{"compound": "triclinic In4AlP4Sb", "space_group": "P1", "method": "rev-vdW-DF2", "remark": "doubtful: it includes the strain energy of another functional's geometry", "excess enthalpy over a mechanical mixture of I-4 In5P4Sb and I-4 Al5P4Sb [meV atom⁻¹]": 2.722}